Computed values

According to DD-PBE0 on HSE06 geometries, Li$_{C}$ in C [No. 227] (charge q = -1, electron spin 1, symmetry ≈ Cs) has a net spin on all the C atoms of 1.81 electrons and a net spin on all the Li atoms of 0.19 electrons. According to PBEsol on HSE06 geometries, the (S$_{C}$–F$_{i}$) defect complex in 4H-SiC (4H phase, S = 1/2 center at the C h site, net charge 0 e, local symmetry close to Cs) (remark: probably depends on the cell's size; a mean over unlike nuclei or directions) has a net spin on all the C atoms of 0.28 electrons, a net spin on all the F atoms of 0.00 electrons, a net spin on all the S atoms of 0.03 electrons and a net spin on all the Si atoms of 0.69 electrons.